Computed values

Crystal  Symmetry  Theory  Volume [Å³/atom]
Sn2AgP2  R-3m, No. 166  DFT-r2SCAN  22.8
Pd3Sb  Pmma, No. 51  DFT-r2SCAN  16.2